Calculated properties

VPd5P (P4/mmm)
functional: r²SCAN
free-carrier plasma frequency: 3.20 eV
v_F,rms: 3.71 ×10⁵ m/s
ρλ: 20.6 ×10⁻¹⁶ Ω m²
minimum unscreened plasma frequency: 3.19 eV
largest principal plasma frequency: 3.23 eV
ρλ product along the best axis: 19.4 ×10⁻¹⁶ Ω m²

Ti3Al (Pmmn)
functional: r²SCAN
interband contribution to ε_2 at 3 eV: 16
interband contribution to ε_2 at 5 eV: 5.9

intermetallic La2MgIn9 (P4/mmm, no. 123)
functional: r²SCAN
magnitude of e²qQ/h at the Mg site: 0.236 MHz
max. NQR freq. (Mg): 0.071 MHz

intermetallic La2MgPd4Ga3 (P-4m2, no. 115)
functional: r²SCAN
worst-axis resistivity scaling figure of merit ρ_0 × λ: 23.1 ×10⁻¹⁶ Ω m²